DFT results

Formula	Symmetry	System	Theory	Remark	Result
Ag diffusion along the Σ5 (310)[001] symmetric tilt grain boundary in fcc Au	-	-	r2SCAN meta-GGA	this method missed its lab check	Ea along [001], with any defect formation energy included 0.70 eV
amorphous phase of InGaZnO4	-	one H2O molecule	PBE0-D3(BJ) on r²SCAN+rVV10 geometries	not checked against measurements; a learned potential made the glass; for the intact gas, which may also react with the glass; may be too low, as a cell with no path isn't counted; in some cells the gas reacts beyond the saddle	barrier to permeation (highest point of the easiest path through the glass, relative to the free gas, median from one cell) 2.73 eV; barrier to diffusion (highest point of the easiest path through the glass, relative to the lowest site, median from one cell) 2.99 eV
non-crystalline In–Ga–Zn oxide with [In]:[Ga]:[Zn] = 3:1:1	-	In atom (bonded to 6 O; 3.22 Å from the defect) at interstitial H (charge +1; as a hydroxyl; nearest metals In at 2.6 Å, In at 2.6 Å, In at 2.8 Å, In at 2.9 Å and In at 3.1 Å)	r2SCAN meta-GGA	such values missed their lab check, which had only other elements; a learned potential made the glass	indium-115 quadrupolar coupling C_Q 252 MHz; asymmetry ηQ of the quadrupole coupling tensor 0.65
clean (0001) face of Al2O3 in the alpha phase	-	Zn atom (in C2H5Zn; bonded to C, and to 3 O of the surface) of reacted ZnEt2 (split into C2H5Zn (on O) and C2H5 (on Al)), coverage 0.73 per nm²	r²SCAN+rVV10	other products may be lower	internuclear distance of the zinc-carbon bond 1.95 Å; smallest r(Zn–O) to a substrate atom 1.97 Å; Zn-O bond length to surface (max) 2.15 Å; height above the topmost non-hydrogen atom of the adsorbate-free surface 1.3 Å
SnP	I4mm	(101) top surface, current in that plane and perpendicular to [010], single crystal with fully diffuse surfaces	r²SCAN + a Boltzmann size-effect model	not checked against measurements; its bulk resistivity comes from a calculation that missed its lab check	electrical resistivity at T = 295 K for a square cross-section interconnect line with 5 nm width 200 micro-ohm cm; electrical resistivity at T = 295 K for a square cross-section interconnect line with 10 nm width 117 micro-ohm cm; electrical resistivity at T = 295 K for a square cross-section interconnect line with 20 nm width 75.7 micro-ohm cm
isolated Ti⁰–Ga⁰ atom pair	-	lowest electronic state found, spin-unrestricted	scalar-relativistic r²SCAN	-	excess of α over β electrons at an interatomic distance of 0.25 Å 3; excess of α over β electrons at an interatomic distance of 0.3 Å 3; excess of α over β electrons at an interatomic distance of 0.35 Å 3; excess of α over β electrons at an interatomic distance of 0.4 Å 1; excess of α over β electrons at an interatomic distance of 0.45 Å 3; excess of α over β electrons at an interatomic distance of 0.5 Å 3
CaCuBi	P63/mmc	r2SCAN structure	r2SCAN meta-GGA	without dispersion, so weakly bound layers or chains may lie too far apart; its Fermi surface is small, so slight doping could change this greatly; it has a gap, or nearly one, in some functional, so may be no metal	average Fermi velocity 4.17 ×10⁵ m/s
methylated amorphous SiO2 (a model of SiOCH), with 2.8 Si-CH3 and 1.4 OH per nm²	-	reaction HexSH → C6H13S* + H* (by S-H scission, opening one of the surface's Si-O bonds; HexSH = hexanethiol), 1.45 nm² cell, gas at 10 Pa	transition-state theory on ωB97M-V//r²SCAN+rVV10	r2SCAN+rVV10 missed its lab check on sticking probabilities; one patch of a glass that a learned potential made; the slab may have a lower form; with estimated vibrations	log10 of the forward rate constant from the adsorbed state (s⁻¹) at 250 °C -7.7
initially adsorbate-free W(110) slab with H added at an areal density of 3.5 nm⁻²	-	recoil ejection of H from the surface, kick along the outward normal to the H atom, which has 3 H-W bonds to the surface and is outermost, 0.85 nm² cell at 0 K	r²SCAN+rVV10 on r²SCAN geometries	the same calculation in r2SCAN missed its lab check on differences between elements' cohesive energies	energy cost of removing a neutral hydrogen atom with all atomic positions fixed 3.27 eV
Ge	Fd-3m	boron impurity on a germanium site at a pure-edge Lomer dislocation, Burgers vector 1/2⟨110⟩, line along ⟨110⟩, glide plane (001), core structure: 5/7 ring, one defect per 16.1 Å of line	HSE06 on r²SCAN geometries	not checked against measurements; an electronic state is unsure; the crystal between the cell's cores is strongly sheared	most stable charge state at the dislocation core with the Fermi level 12% of the way up the gap -1 e; most stable charge state in the bulk with the Fermi level 12% of the way up the gap -1 e
reaction Cu(hfac)2* → Cu(CF3C(O)CC(CF3)O)(hfac)* + H* on Al-terminated θ-CuAl2(001) precovered with 3.8 C2H5 per nm²	-	1.83 nm² cell, hfac: hexafluoroacetylacetonate	optB88-vdW//rev-vdW-DF2	the same calculation in rev-vdW-DF2 missed its lab check on clean surfaces' barriers; the barrier may be too high, as the path starts above the reactants' lowest state; the layer rearranges into a higher form than its reference, and a lower one may exist	transition-state energy relative to the gas-phase reactant -2.43 eV
a 4-atom Co cluster on graphene	-	unreacted with the surface	rev-vdW-DF2	the same calculation in r2SCAN+rVV10 missed its lab check	energy of the heaped or upright form less the flat-lying form -1.00 eV
gaseous BOCl2	-	name: dichlorooxoboron	ωB97M-V//ωB97X-D3(BJ)	spin-contaminated; not a one-electron transition, so may not be a spectrum's first strong band	O 2p AO contribution to the ionized MO (vertical ionization) 92 %; Cl 3p AO contribution to the ionized MO (vertical ionization) 7 %; √⟨r²⟩ of the orbital emptied upon vertical ionization 1.1 Å
Ga2O3 (amorphous)	-	Ga atom (bonded to 4 O; to 5 O without the defect; 2.66 Å from the defect) at interstitial H (charge +1; as a hydroxyl; nearest metals Ga at 2.4 Å, Ga at 2.4 Å, Ga at 2.7 Å, Ga at 2.7 Å and Ga at 2.7 Å)	HSE06 on r²SCAN geometries	such values missed their lab check; a learned potential made the glass	⁷¹Ga quadrupole coupling constant (C_Q) 19.1 MHz
gas-phase dissociation Mo(NtBu)(OH) → Mo(NtBu) + OH	-	-	r²SCAN-D4//ωB97X-D3(BJ)	not checked against measurements; a ground state's spin is unsure	0 K bond dissociation energy 5.40 eV
reaction Me-amd* → CH3NC(CH2)NCH3* + H* on Ru(10-11)	-	Me-amd: N,N'-dimethylacetamidinate	r²SCAN+rVV10//rev-vdW-DF2	the same calculation in rev-vdW-DF2 missed its lab check	ETS − EIS, with the adsorbed reactant as initial state 0.64 eV